Calculated properties

PBE+D3 gives cesium hexafluorogermanate [Fm-3m] a bulk modulus B0 of 16 GPa.
DFT (r2SCAN) predicts that CuLi2Sb [Fm-3m] (remark: doubtful; without LO-TO splitting) has a maximum zone-center phonon frequency (no LO-TO splitting) of 345 cm-1.
DFT (PBE) predicts that LaRu3Si2 [P6/mmm] (under an applied pressure of 12 GPa) has a density of electronic states g(E) within roughly 0.2 eV on either side of the Fermi level of 0.865 states/eV per atom.
DFT (PBE) gives CoRuTiW [P4mm] a mass density of 11.62 g/cm^3, a mean nearest-neighbour distance of 2.584 Å, a unit-cell parameter a of 2.927 Å, a unit-cell parameter c of 6.533 Å and a ⟨d⟩ from the W site to its 14 NNs of 2.854 Å.
DFT (r2SCAN) gives actinium trichloride [P63/m] an electron effective mass m* of 0.89 m_e.
SCAN gives Au3InNi3Sn [Pmm2] a density of electronic states g(E) within roughly 0.2 eV on either side of the Fermi level of 0.570 states/eV per atom, a spin polarisation of the electronic states near the Fermi level of -30.86 % and a largest local spin magnetic moment μ_spin of 0.976 Bohr magnetons.
DFT (PBEsol) gives Ba2O6RuTa [P4/mmm] a mass density of 8.259 g/cm^3, a mean nearest-neighbour distance of 2.145 Å, a unit-cell parameter a of 4.043 Å, a unit-cell parameter c of 8.030 Å and a ⟨d⟩ from the Ru site to its 6 NNs of 2.033 Å.
Measurements on unstrained SnSe2 (P-3m1) find a band gap of 1.02 eV. hybrid DFT (HSE06) gives 1T-SnSe2 [P-3m1] (+1.5% uniaxial strain along [11-20]) a calculated bandgap of 0.7 eV.